Calculated properties

Q: What does ωB97M-V//r2SCAN+rVV10 give for tris(methylcyclopentadienyl)yttrium adsorbed on a full inhibitor layer of (dimethylamino)trimethylsilane (bound by SiMe3(NMe2) + H* → SiC3H9* + C2H7N; 2.5 per nm²), less one molecule per cell, on amorphous HfO2 with 6.7 OH per nm² (1.19 nm² cell) (remark: not checked against measurements; one patch of a glass that a learned potential made)?
A: The adsorption energy of the intact molecule, negative when bound is -1.30 eV.

Task: estimate the HSE06-D3(BJ)//r2SCAN+rVV10 result for the reaction O-H* + MoCl5 → O-MoCl4* + HCl at a full inhibitor layer of benzoic acid (bound by PhCOOH + OH* → C7H5O2* + H2O; 3.4 per nm²) on amorphous SiO2 with 4.1 OH/nm² (1.45 nm² surface unit cell) (remark: not checked against measurements; a higher saddle may lie on the way; one patch of a glass that a learned potential made; the slab has a lower form).
Answer: saddle-point energy relative to the isolated reactants 2.45 eV, activation barrier from the adsorbed state 3.29 eV and shift of the transition-state energy by the inhibitor, inhibited less uninhibited surface, each at its best site 2.96 eV

Task: estimate the transition-state theory on rev-vdW-DF2//r2SCAN+rVV10 result for dimethylbis(methylcyclopentadienyl)hafnium adsorbed on bare (100) face of TiN (1.78 nm² surface unit cell, gas-phase pressure of 10 Pa) (remark: not checked against measurements).
Answer: log10 θ_mol,eq (fractional, non-reactive) at 250 °C -5.5

Task: estimate the transition-state theory on optB88-vdW//r2SCAN+rVV10 result for the reaction [C6H5N]H* + SiH2(NEt2)2 → [C6H5N]SiH2(NEt2)* + HNEt2 (SiH2(NEt2)2 = bis(diethylamino)silane) at a full inhibitor layer of aniline (bound by aniline → C6H6N* + ½ H2; 2.7 per nm²) on W(110) (clean surface) (1.48 nm² surface unit cell, gas-phase pressure of 10 Pa) (remark: not checked against measurements; an unconfirmed saddle; the separated products may be too high; with estimated vibrations).
Answer: log10(r_net / s⁻¹) per site at 150 °C, competing reactions neglected -12.7, log10(r_net / s⁻¹) per site at 250 °C, competing reactions neglected -10.8 and log10(r_net / s⁻¹) per site at 350 °C, competing reactions neglected -9.5

Task: estimate the r2SCAN+rVV10 result for the reaction Ru(EtCp)2 → C14H17Ru* + H* (by C-H scission; Ru(EtCp)2 = bis(ethylcyclopentadienyl)ruthenium) at a full inhibitor layer of p-toluidine (bound by toluidine → C7H8N* + ½ H2; 4.0 per nm²), less one molecule per cell, on Cu(111) (clean surface) (1.48 nm² surface unit cell) (remark: an unconfirmed saddle; the inhibitors move aside, over an unknown barrier).
Answer: q_Bader of the reacting C atom at the transition state -0.27 e and q_Bader of the reacting H atom at the transition state -0.01 e

Q: What does transition-state theory on rev-vdW-DF2//r2SCAN+rVV10 give for the reaction MoCl5 → MoCl4* + Cl* on amorphous Al2O3 with 7.2 F per nm² (1.11 nm² cell, gas at 10 Pa) (remark: this method missed its lab check on sticking probabilities; includes a rearrangement of the surface; one patch of a glass that a learned potential made; the adsorbed molecule has a nearly broken bond; the saddle may be that of another motion; the slab has a lower form; with estimated vibrations)?
A: The log10 of the forward rate constant from the adsorbed state (s⁻¹) at 250 °C is -0.9.

Task: estimate the HSE06-D3(BJ)//r2SCAN+rVV10 result for the reaction [C4H9S]* + MoO2Cl2 → Cl* + [C4H9S]MoO2Cl at a full inhibitor layer of butanethiol (bound by BuSH + OH* → C4H9S* + H2O; 5.5 per nm²), less one molecule per cell, on (0001)-oriented wurtzite ZnO with a hydroxyl-terminated surface carrying 5.6 bridged OH groups/nm² (1.44 nm² surface unit cell) (remark: not checked against measurements; from a constrained structure, not a true saddle; the polar slab has an unscreened field; the top may be a constrained point on the way into the layer).
Answer: saddle-point energy relative to the isolated reactants 0.19 eV

Q: What does transition-state theory on r2SCAN+rVV10 give for the reaction Ru(chd)(CO)2* + H2 → Ru(chd)(CO)2(H2) (which leaves the surface) on β-Si3N4(0001) with 6.0 OH and 6.0 NH per nm², carrying the product of Ru(chd)(CO)3 → Ru(chd)(CO)2* + CO (1.50 nm² surface unit cell, gas-phase pressure of 10 Pa) (remark: not checked against measurements; the reference surface relaxed to a lower form; the slab has a lower form)?
A: The log10(r_net / s⁻¹) per site at 150 °C, competing reactions neglected is -0.5, the log10(r_net / s⁻¹) per site at 250 °C, competing reactions neglected is 0.4, the log10(r_net / s⁻¹) per site at 350 °C, competing reactions neglected is 1.1 and the log10(r_net / s⁻¹) per site at 450 °C, competing reactions neglected is 1.5.